formula, space group, case, method, remark, result, experiment
PtCu3, Pm-3m, "+2.4% biaxial strain in the (001) plane, other dimensions held", HSE06, -, lowest optical phonon frequency at Γ (imaginary shown as negative) 125.1 cm⁻¹, -
tetragonal In4BiSb3, I4mm, -, r2SCAN, -, lowest optical phonon frequency at Γ (imaginary shown as negative) 33.08 cm⁻¹, -
high-pressure clinoenstatite (MgSiO3), C2/c, pressurized to 2 GPa, rigid-ion Morse (force field), -, lowest optical phonon frequency at Γ (imaginary shown as negative) 153.7 cm⁻¹, -
cubic BaZrO3, Pm-3m, "[110], [001] shear strain component = +4.5%", LDA, -, lowest optical phonon frequency at Γ (imaginary shown as negative) 71.41 cm⁻¹; average high-frequency dielectric constant 4.932; directionally averaged long-wavelength refractive index 2.221, unstrained BaZrO3 (Pm-3m): electronic permittivity = 4
monoclinic InGa2As3, C2/m, -, r2SCAN, -, lowest optical phonon frequency at Γ (imaginary shown as negative) 44.35 cm⁻¹; mean phonon thermal conductivity κph at a temperature of 300 K 15.17 W/m-K; average κL at 300 K (isotopically pure) 15.27 W/m-K, -
Rb2GeSeTe, P21/m, on the lattice of K2GeSeTe, PBEsol, -, lowest optical phonon frequency at Γ (imaginary shown as negative) 35.53 cm⁻¹, -
trigonal CsLaSe2O8, P-3m1, -, BEEF-vdW, -, lowest optical phonon frequency at Γ (imaginary shown as negative) -56.09 cm⁻¹, -
trigonal Cd5HgTe6, P31m, -, Stillinger-Weber (force field), -, lowest optical phonon frequency at Γ (imaginary shown as negative) 49.94 cm⁻¹, -
rhombohedral BaIr2Ru, R3m, -, r2SCAN, -, lowest optical phonon frequency at Γ (imaginary shown as negative) 44.85 cm⁻¹, -
tetragonal EuAgSeF, P4/nmm, -, HSE06, -, lowest optical phonon frequency at Γ (imaginary shown as negative) 44.66 cm⁻¹, -
CaCo2Si2, I4/mmm, +1% uniaxial strain along [110], PBEsol, -, lowest optical phonon frequency at Γ (imaginary shown as negative) 211.1 cm⁻¹, -
trigonal C2GeSi9, P3m1, -, PBEsol, -, lowest optical phonon frequency at Γ (imaginary shown as negative) 64.13 cm⁻¹, -
tetragonal MgSc3Mn2, P4/mmm, -, HSE06, doubtful: it relaxed to a cell whose proportions differ from the given one's by over 8%, lowest optical phonon frequency at Γ (imaginary shown as negative) 110.0 cm⁻¹, -
CaMgCu, I4mm, -, PBEsol, -, lowest optical phonon frequency at Γ (imaginary shown as negative) 138.6 cm⁻¹; phonon-limited basal-plane resistivity at 300 K 13.90 μΩ cm; phonon contribution to the c-axis resistivity at 300 K 15.75 μΩ cm; e-ph coupling constant 0.322; electronic mean free path at T = 300 K 9.322 nm, -
triclinic LaYO4, P1, "under biaxial strain of +4.5% in the (010) plane, other dimensions fixed", r2SCAN, -, lowest optical phonon frequency at Γ (imaginary shown as negative) 93.27 cm⁻¹; average high-frequency dielectric constant 3.869; directionally averaged long-wavelength refractive index 1.967, -
Rb2LiRhBr6, P-3m1, "+3% uniaxial strain along [11-20], other dimensions held", PBEsol, -, lowest optical phonon frequency at Γ (imaginary shown as negative) 17.49 cm⁻¹; average high-frequency dielectric constant 3.661; directionally averaged long-wavelength refractive index 1.913, -
monoclinic Ca2ZnO3, C2/m, -, MACE-MPA-0 (machine-learned potential), -, lowest optical phonon frequency at Γ (imaginary shown as negative) 83.44 cm⁻¹, -
Cu2CdGeS4, I-42m, -, PET-MAD-S 1.6 (machine-learned potential), -, lowest optical phonon frequency at Γ (imaginary shown as negative) 59.00 cm⁻¹, -
ZrCoCuZn, F-43m, -, r2SCAN, -, lowest optical phonon frequency at Γ (imaginary shown as negative) 156.6 cm⁻¹, -
orthorhombic Sc2NiZn, Amm2, using the Y2NiZn cell parameters, HSE06, -, lowest optical phonon frequency at Γ (imaginary shown as negative) 31.03 cm⁻¹, -
tetragonal SrLa2S2H4, I4/mmm, using the SrAc2S2H4 cell parameters, PBEsol, -, lowest optical phonon frequency at Γ (imaginary shown as negative) 69.98 cm⁻¹, -
hexagonal InGaO3, P63/mmc, +2.25% shear strain between [0001] and [11-20], r2SCAN+D4, -, lowest optical phonon frequency at Γ (imaginary shown as negative) 86.94 cm⁻¹; average high-frequency dielectric constant 4.074; directionally averaged long-wavelength refractive index 2.018, -
monoclinic Y2ZnIn3, Cm, -, PBEsol, -, lowest optical phonon frequency at Γ (imaginary shown as negative) 24.87 cm⁻¹, -
Zn8S5Te3, P3m1, -, r2SCAN, -, lowest optical phonon frequency at Γ (imaginary shown as negative) 25.94 cm⁻¹; mean phonon thermal conductivity κph at a temperature of 300 K 8.115 W/m-K; lattice thermal conductivity κ⊥ (normal to c) at 300 K 9.047 W/m-K; average κL at 300 K (isotopically pure) 8.365 W/m-K, -
NiB, Cmcm, +4.5% shear strain between [100] and [010], PBEsol, -, lowest optical phonon frequency at Γ (imaginary shown as negative) 208.7 cm⁻¹, -
TiNbMoSi5, P4/mmm, -, PET-OMat-S (machine-learned potential), doubtful: it relaxed to a cell whose proportions differ from the given one's by over 8%, lowest optical phonon frequency at Γ (imaginary shown as negative) -69.64 cm⁻¹, -
Y6Zn4GaSn, C2/m, -, PET-OMAD-S (machine-learned potential), -, lowest optical phonon frequency at Γ (imaginary shown as negative) 62.65 cm⁻¹, -
tetragonal rutile VO2, -, -, PBEsol, -, lowest optical phonon frequency at Γ (imaginary shown as negative) -245.7 cm⁻¹, -
tetragonal Na2CuTaS4, I-42m, -, HSE06, -, lowest optical phonon frequency at Γ (imaginary shown as negative) 63.16 cm⁻¹, -
tetragonal LaFe2In2B, P4/mmm, -, HSE06, -, lowest optical phonon frequency at Γ (imaginary shown as negative) 67.18 cm⁻¹, -
LaHI2, P63/mmc, -, optB88-vdW, -, lowest optical phonon frequency at Γ (imaginary shown as negative) 15.47 cm⁻¹, -
rhombohedral Ti3S5Se, R3, using the Hf3S5Se cell parameters, r2SCAN+D3(BJ), -, lowest optical phonon frequency at Γ (imaginary shown as negative) -29.81 cm⁻¹, -